Calculated properties

Ni on the Co site (site 1 of 2) in C14 NbCo2 (1 in every 24 substituted) was studied in PBEsol, where its substitution energy equals 0.0 eV.
Eu on the Y site (site 2 of 4) in Ba3Y4O9 (R3, no. 146) (1 in every 8 substituted) was studied in MACE-MPA-0+D3(BJ) (machine-learned potential), where its substitution energy equals 2.0 eV.
Within vdW-DF2, Te on the Al site in chalcopyrite CuAlSe2 (I-42d, no. 122) (1 in every 8 substituted) (remark: doubtful: it includes the strain energy of another functional's geometry) is found to have a substitution energy of 4.0 eV.
Within MACE-MPA-0 (machine-learned potential), Rh on the Co site in MnCoGe (P63/mmc, no. 194) (1 in every 12 substituted) is found to have a substitution energy of -0.1 eV.
Within HSE06, Li on the Te site (site 3 of 5) in Ga7Te10 (R32, no. 155) (1 in every 20 substituted) is found to have a substitution energy of 0.4 eV.
Within r2SCAN, Al on the W site in δ-WN (1 in every 18 substituted) is found to have a substitution energy of -2.0 eV.
Mn substituting for Fe in Sr3Fe3Si2SbO14 (P321) (1 in 6) was studied in PBEsol (remark: not the ground state; doubtful: two programs disagree under PBEsol), where its substitution energy equals -1.0 eV.
Ag on the Hg site in ordered Hg0.25Zn0.75Se (P3m1, no. 156) (1 in every 4 substituted) was studied in r2SCAN, where its substitution energy equals 0.5 eV.
Within MS-B86bl, V substituting for Mo in SrMoO4 (P21/c) (1 in 4) (remark: doubtful: it includes the strain energy of another functional's geometry) is found to have a substitution energy of 1.0 eV.
Pt on the Ag site (10-fold site) in CaAg6Ga4 (P-6m2, no. 187) (1 in every 18 substituted) was studied in r2SCAN, where its substitution energy equals -1.3 eV.
Au on the Pd site in PdPtNi2Ge2 (P4mm, no. 99) (1 in every 4 substituted) was studied in WC (remark: doubtful: it includes the strain energy of another functional's geometry), where its substitution energy equals 1.4 eV.
W on the Zr site in ZrPdAg (P4/nmm, no. 129) (1 in every 8 substituted) was studied in LDA (remark: doubtful: it includes the strain energy of another functional's geometry), where its substitution energy equals 1.2 eV.